DFT results

| compound | symmetry | case | theory | remark | result | measured |
|---|---|---|---|---|---|---|
| orthorhombic OsK2O2BrCl3 | Fmm2 | - | r2SCAN | doubtful | hole mass (harmonic mean over directions) 2.089 m_e | - |
| 3R-MoSSe | - | under 4 GPa | r2SCAN+D3(BJ) | - | change in volume -6.391 % | - |
| trigonal NbTaSi2C4 | P3m1 | - | PBEsol+DMFT | - | largest lasting moment of a d shell in the paramagnet 0.058 μB; largest instantaneous moment of a d shell 1.632 μB; mass enhancement of the quasiparticles 1.036 | - |
| rhombohedral Zn2BeMgTe4 | R3m | - | PET-OMAD-S (machine-learned potential) | without LO-TO splitting | top optical phonon 467 cm⁻¹ | - |
| tetragonal SnCdAgNaO4 | I-4 | - | SevenNet-l3i5 (machine-learned potential) | - | lowest optical phonon at the zone centre (negative if imaginary) 44.61 cm⁻¹ | - |
| cubic ZnIrHfY | F-43m | - | PBEsol | - | lowest optical phonon at the zone centre (negative if imaginary) 59.18 cm⁻¹ | - |
| Cs2Bi2O5 | P1 | -0.75% uniaxial strain along [100] | AM05 | - | calculated smallest direct gap 1.461 eV | - |
| Sc2MnFeAu8 | I4/mmm | - | PBEsol+DMFT | - | largest lasting moment of a d shell in the paramagnet 3.878 μB; largest instantaneous moment of a d shell 3.967 μB | - |
| orthorhombic SnCdCu2S2Se2 | Fmm2 | - | r2SCAN | - | energy of formation -0.49 eV per atom | - |
| orthorhombic ordered HgS0.75Se0.25 | Pmn21 | - | HSE06 | - | calculated band gap 0.30 eV | - |
| Sc6Se3Te2O | C2/m | - | PBEsol | - | volume 19.8 Å³ per atom | - |
| orthorhombic Mn5As | Cmmm | - | rev-vdW-DF2 | doubtful: it includes the strain energy of another functional's geometry | energy of formation -0.07 eV per atom | - |
| hexagonal LuCaNaH6 | P-6 | -0.5% (0001) biaxial strain | r2SCAN | - | volume 10.7 Å³ per atom | - |
| Sr2CuInO3Te | P4/nmm | - | HSE06 | - | density 6.090 g/cm³; mean distance to the nearest neighbour 2.325 Å; lattice constant a 4.178 Å; lattice constant c 16.53 Å; mean distance from the Te site to its 4 nearest neighbours 2.656 Å | - |
| tetragonal PdSrSi3 | I4mm | - | AM05 | - | volume 18.2 Å³ per atom | - |
| tetragonal ordered Sn0.25Si0.25Ge0.5 | P-4m2 | - | HISS | - | volume 24.3 Å³ per atom | - |
| chalcopyrite silver indium disulfide | - | -1.5% (001) biaxial strain | HSE06 | - | calculated band gap 1.51 eV | unstrained AgInS2 (chalcopyrite, I-42d): band gap = 1.9 eV (direct, at unspecified low temperature, electroreflectance) |
| rhombohedral ordered CdS0.75Te0.25 | R3m | - | r2SCAN | - | calculated band gap 0.25 eV | - |
| tetragonal AlPd5Hf | P4/mmm | - | HSE06 | doubtful: it includes the strain energy of another functional's geometry | energy of formation -0.99 eV per atom | - |
| tetragonal KCl2F | P4/mmm | in the RbCl2F lattice | PBEsol | - | calculated band gap 2.30 eV | - |
| orthorhombic Ta2Ba2O7 | Imma | - | r2SCAN | - | lowest optical phonon at the zone centre (negative if imaginary) -35.08 cm⁻¹; mean electronic relative permittivity 4.541; long-wavelength refractive index (mean over directions) 2.131 | - |
| trigonal Mn2YO6 | P-31m | - | PBEsol+DMFT | - | largest lasting moment of a d shell in the paramagnet 2.373 μB; largest instantaneous moment of a d shell 2.752 μB | - |
| trigonal Cd2KRbAs2 | P-3m1 | - | BEEF-vdW | - | energy of formation -0.42 eV per atom | - |
| Eu2Pd3 | Immm | - | r2SCAN | - | longitudinal speed of sound in a polycrystal 3.450 km/s; transverse speed of sound in a polycrystal 1.627 km/s; elastic Debye temperature 194.2 K | - |